According to r²SCAN, Ti₃GaN₄ (space group R3m) has a mass density of 5.56 g/cc, a formation energy with respect to competing phases of 184 meV per atom, a cohesive energy of 5.94 eV per atom and a DOS(E_F) of 0.46 per eV per atom.

At the PBEsol+DMFT at 600 K, paramagnetic level, technetium trioxide (TcO₃) (space group Pnma) shows a m*/m_DFT from DMFT of 1.22, a Sommerfeld parameter γ per f.u. in dynamical mean-field theory (DMFT) of 4.4 mJ/(mol K²), a highest DMFT-calculated instantaneous local moment along the quantization axis of 1.68 μ_B, a max. long-lived local moment m_z (DMFT, PM phase) of 0.21 μ_B and an E_g (DMFT, paramagnetic) of 0.0 eV.

According to r²SCAN, InZr2SiN5 (space group C2/c) has a cell volume per atom of 12.4 Å³/atom.

At the r²SCAN level, CuPt2ScO6 (space group P2) shows a mass density of 8.82 g/cc, a formation energy with respect to competing phases of 62 meV per atom and a cohesive energy of 5.06 eV per atom.

In experiments on MgMoO4 (C2/m), the formation enthalpy is -329.9 kcal/mol (298 K). According to r²SCAN, β-magnesium molybdate has a formation energy of -2.49 eV per atom.

According to r²SCAN, TaTiS₆ (space group P1̄) has a cell volume per atom of 19.5 Å³/atom.

At the r²SCAN level, CoTh₄C₃ (space group Pm3̄m) shows a mass density of 10.87 g/cc, a cohesive energy of 6.67 eV per atom and a DOS(E_F) of 0.509 per eV per atom.

According to r²SCAN, ScAuO (space group P1̄) has a cell volume per atom of 14.9 Å³/atom.

According to r2SCAN+U, TcMnO₃ (space group R3c) has a cell volume per atom of 11.1 Å³/atom.

At the HSE level, Pb2ReO4 (space group Pbam) shows a calculated E_g of 1.11 eV.

At the r2SCAN+rVV10 level, bismuth dioxide (BiO₂) (space group C2/c) shows a mass density of 9.54 g/cc, a formation energy with respect to competing phases of -13 meV per atom and a cohesive energy of 3.92 eV per atom.

At the r²SCAN level, Nb6Mn6ZnGaSi4 (space group P-62m) shows a bulk elastic modulus of 156 GPa.

According to r²SCAN, MoBa₃O₅ (space group I4/mcm) has a cell volume per atom of 18.1 Å³/atom.

According to r2SCAN+rVV10, TiMn3RuP4 (space group Cmcm) has a mass density of 5.83 g/cc, a cohesive energy of 4.62 eV per atom and a DOS(E_F) of 0.588 per eV per atom.

According to r²SCAN, SrBa₃O₃ (space group Pmmn) has a cell volume per atom of 27.7 Å³/atom.

According to r2SCAN+DMFT at 600 K with a fixed double counting, paramagnetic, chromium monogermanide (CrGe) (space group P2₁3) (double counting: fixed, bands: r2scan, kelvin: 600) has an E_g (DMFT, paramagnetic) of 0.0 eV, a long-lived local magnetic moment (DMFT) of 1.48 μ_B and an equal-time local moment from DMFT of 2.52 μ_B.

According to r2SCAN+rVV10, MoTl₂Se₄ (space group C2) has a cell volume per atom of 27.4 Å³/atom.

At the r²SCAN level, SrCuRuO5 (space group C2/c) shows a mass density of 5.33 g/cc, a formation energy with respect to competing phases of 163 meV per atom and a cohesive energy of 4.69 eV per atom.

According to r2SCAN+rVV10, ZrSn2O6 (space group P42/mnm) has a cell volume per atom of 12.3 Å³/atom.

At the r²SCAN level, VMnZn₃N₄ (space group P1) shows a cell volume per atom of 12.3 Å³/atom.

According to r2SCAN+U, Cr2VO5 (space group Cc) has a bulk elastic modulus of 212 GPa.

According to r²SCAN, Sr₄O₃ (space group R3̄m) has a cell volume per atom of 21.2 Å³/atom.

According to r2SCAN+rVV10, ScIrS3 (space group P2/c) has a cell volume per atom of 17.6 Å³/atom.

At the HSE level, VFeO₃ (space group Pna2₁) shows a calculated E_g of 1.91 eV.